hexagonal Mg1 Ti35 in P-6m2 (no spin) was studied in r2SCAN meta-GGA, where its density equals 4.51 g/cm³, its cohesive energy equals 4.57 eV/atom and its states at Fermi level equals 0.82 per eV per atom.
orthorhombic Mo5 Os1 Ta6 in Immm was studied in r2SCAN+rVV10, where its density equals 14.84 g/cm³, its energy above competing phases equals -4 meV/atom, its cohesive energy equals 7.68 eV/atom and its states at Fermi level equals 0.50 per eV per atom.
Within DFT-LDA, monoclinic B3 Pd16 in C2/c is found to have a density of 11.50 g/cm³, an energy above competing phases of 1 meV/atom and a states at Fermi level of 0.48 per eV per atom.
Within DFT-LDA, monoclinic Au2 Cd3 K1 in C2/m is found to have a density of 8.78 g/cm³, an energy above competing phases of 62 meV/atom and a states at Fermi level of 0.35 per eV per atom.
Ti16Sn3VO40 in P1 was studied in r2SCAN meta-GGA, where its density equals 4.69 g/cm³, its energy above competing phases equals 27 meV/atom and its cohesive energy equals 6.43 eV/atom.
Within r2SCAN meta-GGA, orthorhombic Hf1 N4 Zr2 in Pnma is found to have a density of 8.46 g/cm³, an energy above competing phases of 52 meV/atom and a cohesive energy of 7.06 eV/atom.
tetragonal Ge1 Mg1 O6 Te1 in P4_2nm was studied in r2SCAN+rVV10, where its density equals 5.79 g/cm³, its energy above competing phases equals 2 meV/atom and its cohesive energy equals 4.69 eV/atom.
Within r2SCAN meta-GGA, triclinic lanthanum tantalum oxynitride (LaTaON2) in P1 is found to have a density of 9.08 g/cm³, an energy above competing phases of -75 meV/atom and a cohesive energy of 7.11 eV/atom.